crystal & symmetry & case & theory & remark & result \\
\hline
Pt4NbV3 & I4/mmm & - & PBEsol & without LO-TO splitting & highest zone-center phonon frequency 271 cm⁻¹ \\
AlInSb$_2$ & #160 & +1.6% uniaxial deformation along [11-20], cell otherwise fixed & HSEsol & - & theoretical smallest direct gap 0.816 eV \\